First-principles data

At the r2SCAN level, GaNi₂Si₃ (C222₁, no. 20) shows a nearest neighbours (Ni–Si) of 2.37 Å and a nearest neighbours (Ni–Ga) of 2.38 Å.
At the r2SCAN level, Al₄GaMg (Cmmm, no. 65) shows a nearest neighbours (Al–Al) of 2.81 Å and a nearest neighbours (Mg–Ga) of 2.84 Å.
At the r2SCAN level, K3CrRh2Se6 (C2/m) shows a nearest neighbours (Rh–Se) of 2.54 Å, a nearest neighbours (Cr–Se) of 2.57 Å and a nearest neighbours (K–Se) of 3.22 Å.
According to r2SCAN+rVV10, C₁₃H₈Br₂ClNO (P1̄, no. 2) has a nearest neighbours (C–Br) of 1.89 Å.
At the r2SCAN level, Al₇Sr₂ (P3̄m1, no. 164) shows a nearest neighbours (Al–Al) of 2.69 Å and a nearest neighbours (Sr–Al) of 3.29 Å.
At the r2SCAN level, Ag₄LaCa (F4̄3m, no. 216) shows a nearest neighbours (Ag–Ag) of 2.86 Å, a nearest neighbours (Ca–Ag) of 3.38 Å and a nearest neighbours (La–Ag) of 3.39 Å.
According to r2SCAN, Cs2(O2)(OH) (Fmmm) has a nearest neighbours (O–H) of 0.96 Å, a nearest neighbours (O–O) of 1.34 Å and a nearest neighbours (Cs–O) of 3.05 Å.
According to r2SCAN, Au₂CuPd₃ (Cmmm, no. 65) has a nearest neighbours (Pd–Cu) of 2.65 Å, a nearest neighbours (Pd–Au) of 2.71 Å and a nearest neighbours (Au–Au) of 2.80 Å.
According to r2SCAN, SnTi₃ (Pm3̄n, no. 223) has a nearest neighbours (Ti–Ti) of 2.63 Å and a nearest neighbours (Ti–Sn) of 2.95 Å.
According to r2SCAN+rVV10, MnBi₂Se₄ (Fd3̄m, no. 227) has a nearest neighbours (Mn–Se) of 2.54 Å and a nearest neighbours (Bi–Se) of 2.93 Å.
According to r2SCAN+U, Ti₂YCaO₆ (Pc, no. 7) has a nearest neighbours (Ti–O) of 1.94 Å, a nearest neighbours (Y–O) of 2.25 Å and a nearest neighbours (Ca–O) of 2.30 Å.
According to r2SCAN, LiAcS₂O₈ (P3̄m1, no. 164) has a nearest neighbours (S–O) of 1.47 Å, a nearest neighbours (Li–O) of 2.10 Å and a nearest neighbours (Ac–O) of 2.63 Å.
At the r2SCAN level, VTaLi₂S₄ (P6̄m2, no. 187) shows a nearest neighbours (V–S) of 2.42 Å, a nearest neighbours (Ta–S) of 2.49 Å and a nearest neighbours (Li–S) of 2.54 Å.
According to r2SCAN, Pd4SbTe (Cmc21) has a nearest neighbours (Pd–Sb) of 2.63 Å and a nearest neighbours (Pd–Te) of 2.66 Å.
At the r2SCAN level, SnFe₄Nb (F4̄3m, no. 216) shows a nearest neighbours (Fe–Fe) of 2.46 Å, a nearest neighbours (Fe–Sn) of 2.89 Å and a nearest neighbours (Nb–Fe) of 2.89 Å.
At the r2SCAN level, Cu3Zn5 (Cmmm) shows a nearest neighbours (Cu–Zn) of 2.51 Å and a nearest neighbours (Zn–Zn) of 2.55 Å.